r2SCAN run on monoclinic LaNbO6Ti in C2, niobium 3d core state, reference: niobium, in space group 229 finished: binding energy relative to the valence band maximum = 204.44 eV, ΔBE = 2.14 eV, initial-state BE shift = 0.33 eV, final-state relaxation component of ΔBE = 1.81 eV
r2SCAN run on C14H18Ag2I4N2 in P-1, N 1s core level, reference: TiN, in space group 225 finished: binding energy relative to the valence band maximum = 401.04 eV, ΔBE = 3.87 eV, initial-state BE shift = 2.04 eV, final-state relaxation component of ΔBE = 1.82 eV
r2SCAN run on orthorhombic ZnSiN2 in Pna21, Zn 2p core level, reference: zinc, in space group 194 finished: binding energy relative to the valence band maximum = 1020.06 eV, ΔBE = -1.74 eV, initial-state BE shift = -3.30 eV, final-state relaxation component of ΔBE = 1.56 eV
HSE06 run on orthorhombic O7SrV3 in Pnma, oxygen 1s core state finished: binding energy relative to the valence band maximum = 528.26 eV
HSE06 run on stronadelphite (strontium fluoroapatite), oxygen 1s core state finished: binding energy relative to the valence band maximum = 527.39 eV
HSE06 run on orthorhombic dicalcium cuprate in Immm, oxygen 1s core state finished: binding energy relative to the valence band maximum = 526.99 eV
HSE06 run on orthorhombic IGZO in Cmcm, oxygen 1s core state finished: binding energy relative to the valence band maximum = 527.16 eV
r2SCAN run on BaZnO2 in P3121, O 1s core level, reference: IrO2, in space group 136 finished: binding energy relative to the valence band maximum = 528.02 eV, ΔBE = -1.98 eV, initial-state BE shift = -3.36 eV, final-state relaxation component of ΔBE = 1.38 eV
r2SCAN run on beta′-molybdic anhydride, molybdenum 3d core state, reference: molybdenum, in space group 229 finished: binding energy relative to the valence band maximum = 230.13 eV, ΔBE = 2.23 eV, initial-state BE shift = 0.69 eV, final-state relaxation component of ΔBE = 1.54 eV
r2SCAN run on rhombohedral strontium orthovanadate in R-3m, strontium 3d core state, reference: strontium, in space group 225 finished: binding energy relative to the valence band maximum = 131.22 eV, ΔBE = -2.98 eV, initial-state BE shift = -4.84 eV, final-state relaxation component of ΔBE = 1.85 eV
r2SCAN run on 1T-zirconium disulphide in P-3m1, sulfur 2p core state, reference: 2H-TaS2, in space group 194 finished: binding energy relative to the valence band maximum = 160.44 eV, ΔBE = -0.37 eV, initial-state BE shift = -0.83 eV, final-state relaxation component of ΔBE = 0.47 eV
HSE06 run on cubic Al8As7Sb in F-43m, antimony 3d5/2 core state finished: binding energy relative to the valence band maximum = 524.05 eV